DFT results

rVV10 predicts that Hf2S2SeTe (P3m1) (remark: without LO-TO splitting) has a top zone-centre optical mode of 299 1/cm.